Calculated properties

Mo₂S₃Se (space group Pmc2₁), two-dimensional crystal, layer count 4 / DFT (LDA) (remark: doubtful) / ionization potential (IP): 6.0 eV
CrIr₃ (space group Pmmn), neutral vacancy on the iridium sublattice (site 2 of 2), 32-atom supercell, Cr-rich conditions / mBEEF (remark: doubtful: it includes the strain energy of another functional's geometry) / ΔE_f: 2.8 eV
InGa₅P₆ (space group Pmm2) / GFN1-xTB (tight binding) / bulk elastic modulus: 72 GPa
Nb₃Au (space group Pm3̄n), niobium-site yttrium, 1 in every 24 substituted / r2SCAN+SOC / electronic density of states near the Fermi level (within about 0.4 eV): 1.060 states/eV per atom
HgZnS2 (space group Pmc21), (010) surface, 20.7 Å film / DFT-HSE06 / computed direct gap E_g,dir: 1.829 eV
YSeO3F (space group P21/m), As substituting for O (3-fold site), 8.33% As / DFT-HSE06 / computed largest gap near E_F: 1.908 eV / computed occupied-unoccupied gap: 1.752 eV / total magnetic moment per cell: 1 μ_B / largest local magnetic moment (spin contribution): 0.404 μ_B
Rb₂HfCl₆, film, in (101̄1) orientation,, around 12 Å thick, {111} surface in the parent cubic setting / mTASK / ionization potential (IP): 7.5 eV
hexagonal Laves phase HfFe₂, (101̄0) surface plane, t_film = 4.2 Å / PBEsol+DMFT / highest long-lived on-site d-electron moment in the paramagnetic (PM) phase: 2.043 μ_B / largest instantaneous d-shell moment m_inst: 2.462 μ_B
PtNi₂Cu₃ (space group P6̄m2), (112̄0) surface plane, t_film = 7.7 Å / HISS (remark: doubtful) / electron work function: 4.5 eV
SrSnS₂ (space group Pmc2₁) / DFT-PBEsol / lattice parameter a: 4.137 Å / b-axis lattice constant: 4.191 Å / lattice parameter c: 11.82 Å
CaLa₂O₂ (space group I4/mmm), (101) surface plane, t_film = 12.0 Å / DFT-r2SCAN / electron work function: 2.1 eV
NbW₃Mo₆ (space group P2₁/m), (010) surface plane, t_film = 6.7 Å / DFT-r2SCAN / average nearest-neighbor distance: 2.666 Å / separation of the film's two opposite outermost atomic planes: 4.611 Å / minimum distance between any two atoms: 2.624 Å
Hg₂ZnSTe₂ (space group Cm), neutral vacancy on the mercury sublattice (site 1 of 4), 36-atom supercell / DFT (LDA) / computed occupied-unoccupied gap: 0.000 eV
Hf₅SSe₈Te (space group Cm), two-dimensional crystal, layer count 2 / HSE06+D3 / computed direct gap E_g,dir: 1.733 eV
NbSe₂Br₂ (space group C2/m), selenium-site phosphorus (site 1 of 2), 1 in every 20 substituted / r2SCAN+D3(BJ) / total magnetic moment per cell: 1 μ_B / largest local magnetic moment (spin contribution): 0.349 μ_B
21R-SiC (space group R3m) / GW (G0W0@r2SCAN) / computed largest gap near E_F: 2.666 eV / computed occupied-unoccupied gap: 2.666 eV; vs lab value: band gap 2.86 eV (21R, 4.2 K, indirect, exciton gap (exciton binding energy not added))
V3W5 (space group Im-3m), Ti substituting for W (next to 6 V and 2 W), 1 in 20 / MS0 (remark: doubtful: it includes the strain energy of another functional's geometry) / substitution energy E_sub: 0.4 eV
cubic La₂O₃, lanthanum-site tantalum (site 1 of 2), 1 in every 16 substituted / DFT-PBEsol / total magnetic moment per cell: 1.926 μ_B / largest local magnetic moment (spin contribution): 0.035 μ_B
Pt₂Ge (space group I4/mmm), neutral vacancy on the platinum sublattice, 24-atom supercell / DFT-r2SCAN / electronic density of states near the Fermi level (within about 0.4 eV): 0.299 states/eV per atom
InAl2P3 (space group Cc), (010) surface, 11.9 Å film / r2SCAN+D4 / surface formation energy: 1.0 J/m2
ilmenite NiTiO₃ (space group R3̄), nickel-site copper, 25% Cu-doped / WC (remark: not the ground state; doubtful) / computed largest gap near E_F: 0.546 eV / computed occupied-unoccupied gap: 0.000 eV
ScAu₅ (space group C2/m), (010) surface plane, t_film = 8.1 Å / DFT-HSE06 / electron work function: 4.5 eV
corundum-type Ti2O3 (space group R-3c), Cd substituting for Ti, 1 in 16 / DFT-PBEsol / substitution energy E_sub: 4.2 eV
HfTi₃C₂N₂ (space group P4mm), (110) surface plane, t_film = 8.7 Å / vdW-DF-C09 (remark: doubtful: it includes the strain energy of another functional's geometry) / surface formation energy: 1.8 J/m2
Na₂CN₂ (space group C2/m), (100) surface plane, t_film = 7.1 Å / DFT (LDA) (remark: doubtful: it includes the strain energy of another functional's geometry) / surface formation energy: 0.7 J/m2
Sc₃IrRh₂Sn₃ (space group P6̄2m) / DFT-r2SCAN / lattice parameter a: 7.408 Å / lattice parameter c: 3.592 Å / ρ: 8.649 g/cc / average nearest-neighbor distance: 2.774 Å / minimum distance between any two atoms: 2.707 Å
BeGePAs (space group I212121), C substituting for P, 1 in 16 / PET-OMat-S (machine-learned potential) / substitution energy E_sub: 2.1 eV
BaYSe₂F (space group P4/mmm), neutral oxygen interstitial, 30-atom supercell / HISS+SOC / computed largest gap near E_F: 2.977 eV / computed occupied-unoccupied gap: 2.977 eV
La3Pd3Ge (space group Imm2) / SOGGA (remark: doubtful: it includes the strain energy of another functional's geometry) / formation energy per atom: -0.8 eV atom⁻¹
Pb₇S₃Se₃Te (space group P1), neutral native tellurium interstitial, pure-element reservoirs, 28-atom supercell / DFT (LDA) (remark: doubtful: it includes the strain energy of another functional's geometry) / ΔE_f: 1.2 eV
Pb₃S₂Br₂, film, in (001) orientation,, approximately 8 Å thick, indexed in the ordered unit cell, with I on the outermost Br sites / DFT-HSE06 / ionization potential (IP): 5.8 eV
PdAuSn (space group I4mm), (110) surface plane, t_film = 12.5 Å / HSE12s (remark: doubtful: it includes the strain energy of another functional's geometry) / surface formation energy: 0.5 J/m2